* HfNb2N3 [Immm]: GGA-PBEsol energy of formation -1.5 eV per atom